Computed values

| Compound | Space group | Method | Shear modulus [GPa] | Young's modulus [GPa] |
|---|---|---|---|---|
| ZnPt3O6 | #65 | r2SCAN+rVV10 | 68 | 185 |
| FeB-type ZrGe | - | r²SCAN | 75 | 190 |
| Cd3V2O8 | #12 | r2SCAN+U | 40 | 107 |
| PdSiS3 | #12 | r²SCAN | 8 | 21 |
| Na4NiO4 | #2 | r2SCAN+U | 27 | 69 |
| Pt5Se4 | #87 | r²SCAN | 13 | 38 |
| Hg2WO4 | #15 | r2SCAN+U | 20 | 53 |
| chalcopyrite AgInS2 | #122 | r²SCAN | 15 | 41 |
| 2H-AgAlO2 | - | r²SCAN | 64 | 171 |
| LuGe2 | Cmcm | r²SCAN | 53 | 130 |
| Re12Fe17 | #217 | r²SCAN | 83 | 223 |
| Ti2AlGe3 | #38 | r²SCAN | 88 | 213 |
| Al2CS | #122 | r2SCAN+rVV10 | 74 | 186 |
| BaPt2SnBi | #11 | r²SCAN | 23 | 63 |
| CdRuO4 | #13 | r²SCAN | 32 | 88 |
| Ga4Se3S2 | #12 | r2SCAN+rVV10 | 35 | 87 |